DFT results

Crystal	Space group	System	Method	Volume strain εV [%]
ordered Mg₀.₅Zn₀.₅F₂	I4₁/amd	at 5 GPa	DFT (PBE)	-3.994
HfSnO₄	I4₁/a	at 4 GPa	DFT (r2SCAN)	-1.899
VSi₅C₆	P-4m2	at 7.5 GPa	DFT (PBEsol)	-3.182
ordered Mg₀.₂Zn₀.₈S	R3m	at 8 GPa	DFT (LDA)	-7.960
Ti2HgN2	P4mm	at 10 GPa	DFT (PBEsol)	-8.472
AuBi₃	P4/mmm	at 2 GPa	DFT (PBEsol)	-3.245
NaLi₂CuTiSe₄	P-42m	at 4 GPa	DFT (PBE)	-11.00
PbGe₂C	P3m1	at 0.5 GPa	rev-vdW-DF2	-0.763
ordered CdSe₀.₂₅Te₀.₇₅	R3m	at 4 GPa	DFT (PBE)	-8.398
TaPtGe	P4/nmm	at 2 GPa	DFT (r2SCAN)	-1.222
B6N5P	P-62m	at 1.5 GPa	rev-vdW-DF2	-3.955
PbZrO2Se	P4/mmm	at 2.5 GPa	DFT (PBEsol)	-2.280
γ-TiCu	-	at 6 GPa	DFT (PBE)	-4.110
SnZn₃O₄	P3m1	at 2 GPa	DFT (PBEsol)	-1.729
AlGe₂TaO₆	P4/mmm	at 5 GPa	DFT (PBEsol)	-2.357
NaYAsBr	R3m	at 6 GPa	DFT (LDA)	-12.28
CoAuCu	P3m1	at 2.5 GPa	DFT (PBE)	-1.518
Ba₂PbZr₃O₉	P4/mmm	at 7.5 GPa	DFT (PBEsol)	-4.063
TiOF₂	P4/mmm	at 3 GPa	DFT (LDA)	-1.885
Ba₂YCu₃O₈	P4/mmm	at 8 GPa	DFT (r2SCAN)	-4.811
GePbCSn	P3m1	at 2 GPa	rev-vdW-DF2	-3.506
Ge₂BiGaS₅	P3m1	at 1.5 GPa	rev-vdW-DF2	-3.130
GeSb₂Te₄	I-4m2	at 1.5 GPa	DFT (r2SCAN)	-3.076
LaBiAl2O6	P42/mcm	at 12 GPa	DFT (PBEsol)	-5.269
scheelite-type KTcO4	I41/a	at 9 GPa	DFT (PBE)	-21.48
CdSnSe₂	P-6m2	at 3 GPa	r2SCAN+rVV10	-11.67
SnBiSbS₄	I-4m2	at 1 GPa	DFT (PBE)	-1.881
Ni2In-type Co₂Ge	-	at 4 GPa	DFT (PBE)	-1.872
Mg₂TiSiO₆	R3	at 9 GPa	DFT (PBE)	-4.614
ordered WS₀.₅Se₀.₅Te	P3m1	at 0.5 GPa	r2SCAN+rVV10	-1.162
Hf₄CN₃	I4/mmm	at 16 GPa	DFT (r2SCAN)	-5.020